Simulation summary

At the hybrid DFT (HSE06) level, Ga_In + H near the interface of amorphous HfO2 on amorphous In2O3 (in the amorphous In2O3, 3.1 Å away from interface 1) (remark: one site in one model; a metastable level; the glass itself may hold the carrier; this method missed its lab check) shows a transition level above valence band of amorphous In2O3 (+2/+1) of 0.78 eV.